TM gives La4Zn4Ge2InSn [No. 44] (remark: doubtful: it includes the strain energy of another functional's geometry) a formation energy from the elements of -0.62 eV atom⁻¹.
DFT-PBEsol gives CaBi2O6 [No. 162] an arithmetic mean of the Voigt and Reuss shear moduli of 40.39 GPa, a Hill Young's modulus EH of 104.9 GPa, a C11 of 188.0 GPa, a C12 of 98.46 GPa and a C13 of 52.62 GPa.
r2SCAN+rVV10 gives Hf6TeSe3 [No. 38] (in the unit cell of Ti6TeSe3) a lowest zone-center optical phonon frequency (negative if imaginary) of 81.13 cm⁻¹.
PET-MAD-S 1.6 (machine-learned potential) predicts that Pd5Ga [No. 189] has a mean atomic volume of 14.8 Å^3/atom.
DFT (r2SCAN) predicts that NiCoGa2 [No. 123] (remark: without LO-TO splitting) has a highest phonon wavenumber at q = 0 (without LO–TO splitting) of 245 cm⁻¹.
DFT (r2SCAN) gives Rb2YSbTe4 [No. 10] a formation energy from the elements of -1.14 eV atom⁻¹.
hybrid DFT (HSE06) gives Na2Ga2OSe3 [No. 5] (-1% uniaxial deformation along [010]) a theoretical lowest direct bandgap of 3.017 eV.
DFT-PBEsol gives CsVS3 [C2221] an arithmetic mean of the Voigt and Reuss shear moduli of 13.16 GPa, a Hill Young's modulus EH of 33.08 GPa, a νH of 0.257, a longitudinal wave speed cL in a polycrystal of 3.272 km/s, a speed of sound (shear waves, polycrystal) of 1.871 km/s and a Debye characteristic temperature from elastic data of 212.4 K.
DFT-PBEsol predicts that ScGa4N5 [I-4m2] (remark: without LO-TO splitting) has a highest phonon wavenumber at q = 0 (without LO–TO splitting) of 713 cm⁻¹.
hybrid DFT (HSE06) predicts that KCuS [Pnma] has a mean atomic volume of 30.3 Å^3/atom.
TASK predicts that CaAgSeCl [No. 166] has an electron effective mass of 0.57 m0.
DFT (r2SCAN) gives LuTaGe4 [Amm2] a formation energy from the elements of -0.33 eV atom⁻¹.
DFT (r2SCAN) predicts that HfAl2Si [Cmcm] has a DOS within ~0.2 eV of EF of 0.252 states/eV per atom.
PET-OMat-S (machine-learned potential) gives AlB3P2As2 [No. 35] a bulk modulus K of 117 GPa.
vdW-DF-cx gives KTiO3 [No. 12] (remark: doubtful) an electron effective mass of 1.31 m0.
rVV10 predicts that Sb2SnSe5 [No. 1] (remark: doubtful) has a hole conductivity effective mass (directional harmonic mean) of 1.069 m0.